At the PET-OMat-S (machine-learned potential) level, Pd3Sn7 (Im-3m, #229) (remark: without LO-TO splitting) shows an ω_max(Γ) of 171 cm^-1.